## dissociation of adsorbed CH2CHCH2 into CH2CCH2* and H* on Al-terminated θ-CuAl2(001)
RPBE//rev-vdW-DF2 results
remark: not checked against measurements
reaction energy for separately adsorbed reactants and products: 0.40 eV